r2SCAN + one-dimensional multiphonon theory with HSE06 coupling run on beta-Si₃N₄ [#176], Cd on the Si site (Cd_Si), spin state with total moment 1 μB for defect charge +1 and 2 μB for defect charge 0 (remark: the spin is unsure; a lower electronic state was found; one vibration describes it poorly; the carrier changes its orbital on the way; one charge would lose its carrier to a band; other routes probably dominate; such values missed their lab check badly, and real capture can be far faster) finished: direct multiphonon capture cross-section at 300 K (electron capture at charge +1) = 3.5e-20 cm²
transition-state theory on CCSD(T)//PBE0-D3(BJ) run on gas-phase reaction SnMe3(OMe) → SnHMe3 + HCHO (remark: not checked against measurements) finished: log10 of the high-pressure rate constant in s⁻¹ (200 °C) = -11.9, log10 of the high-pressure rate constant in s⁻¹ (300 °C) = -7.5, log10 of the high-pressure rate constant in s⁻¹ (400 °C) = -4.5
r2SCAN run on interstitial O at the asymmetric 40.5° grain boundary (5 -14 3)/(-5 -13 6) (Σ23) in bcc Mo, site ranked 8 of 86 from the most stable by a learned potential, 0.66 solute atoms per nm² (remark: not checked against measurements) finished: segregation energy from its most stable site in bulk Mo (negative if bound) = -2.15 eV
r2SCAN+rVV10 run on RP Sr₃Zr₂O₇, (001) film at +2% biaxial strain, space group Cmc21, the ideal Ruddlesden-Popper cell's axes a ≤ b (remark: this method missed its lab check; the cell is polar, so this may be a frozen ferroelectric's response; r2SCAN+rVV10 missed a lab check of how strain shifts anatase's soft mode) finished: soft-mode frequency along a = 95 cm-1, soft-mode frequency along b = 95 cm-1, soft-mode frequency along c = 150 cm-1, soft-mode share of the ionic permittivity along a = 0.16, soft-mode share of the ionic permittivity along b = 0.16, soft-mode share of the ionic permittivity along c = 0.21
r2SCAN+rVV10//rev-vdW-DF2 run on reaction Co(tmeda)(CH3)Cl* → Co(tmeda)Cl* + CH3* on Al/Co-terminated CoAl(110), tmeda: tetramethylethylenediamine (remark: the same calculation in rev-vdW-DF2 missed its lab check; the energy of spin polarization is rev-vdW-DF2's; the slab's lower magnetic state isn't used) finished: activation barrier from the adsorbed reactant = 0.08 eV
PBEsol ΔSCF on r2SCAN+rVV10 geometries run on hydroxylated wz-ZnO(0001) (5.6 μ-OH nm⁻²), C atom (in C6H18N3Sn; bonded to 3 H and N; one of 6 alike) of the adsorbed product of the step O-H* + Sn(NMe2)4 → O-Sn(NMe2)3* + HNMe2, coverage 0.92 × 10¹⁴ cm⁻² (remark: not checked against measurements; the slab has an unscreened polarization field; the product may have lower forms) finished: core-level C 1s binding-energy shift (relative to C bonded to 3 H and N in gaseous Sn(NMe2)4) = -1.99 eV
r2SCAN run on HfN [Fm-3m], dissolved Ni, rich limits set by the pure elements or spontaneous vacancies, ignoring other compounds (remark: this method missed its lab check) finished: equilibrium activation energy of diffusion by Hf vacancies, from its most stable site (Hf-rich) = 4.74 eV, equilibrium activation energy of diffusion by N vacancies, from its most stable site (Hf-rich) = 3.21 eV, equilibrium activation energy of diffusion by Hf vacancies, from its most stable site (N-rich) = 2.91 eV, equilibrium activation energy of diffusion by N vacancies, from its most stable site (N-rich) = 4.92 eV
r2SCAN+rVV10 run on h-BN-like Al₀.₆₇Sc₀.₃₃N with 8.33% La substitution on the cation sublattice, layers constrained to be planar, Al₂₈Sc₁₆La₄N₄₈ SQS supercell, one configuration, coherent with wurtzite (0001) at +2% biaxial strain finished: effective coordination number of N = 3.6, mean bond length of N = 1.968 Å